DFT results

At the r2SCAN level, Co₂Sn₃Te₃ (R-3) shows a crystal density of 7.46 g/cm³, an energy above the lowest-energy combination of other phases of -14 meV/atom and a cohesive energy of the solid of 3.47 eV atom⁻¹. Experiment gives CoSn1.5Te1.5 (alloy, trigonal, R-3) a density of 7.5 g/cm³ (calculated from X-ray cell). At the Eliashberg theory (on r2SCAN's linear response, with PBEsol's spin-orbit correction) level, La₃Mg₇Sn₄ (C2/m) shows a Sommerfeld constant from r2SCAN with any spin-orbit coupling correction included of 10.57 mJ/(mol K²), a r2SCAN superconducting critical temperature from the anisotropic Eliashberg equations with any spin–orbit coupling (SOC) correction applied of 0.0 K, a λ of 0.20, an isotropic Eliashberg Tc (r2SCAN, SOC-corrected where applicable) of 0.0 K, a λ⟨ω²⟩ (r2SCAN, with any SOC correction) of 51 meV² and an electron-phonon-coupling-weighted log-average phonon energy of 12.0 meV. At the r2SCAN level, Ag₃S₄Ta (P-43m) (temperature: 600, carriers: electrons, doping: 19) shows a second-best-axis μn at 600 K computed with AMSET of 24 cm²/Vs, a relative contribution of polar optical phonons to electron scattering in the pure crystal at 600 K of 83 %, an intrinsic electron–polar-phonon scattering rate at 600 K of 56.2 per ps, an electron mobility at n = 10¹⁹ cm⁻³ and 600 K (AMSET) of 11 cm²/Vs, an AMSET n-type conductivity at 600 K for n = 10¹⁹ cm⁻³ of 18 S/cm and an n-type PF_max at 600 K (AMSET, best axis) of 5.5 μW/(cm K²). According to HSE06, O₉S₂Sb₂ (P4₁2₁2) has a theoretical minimum vertical gap between the valence and conduction bands of 5.83 eV.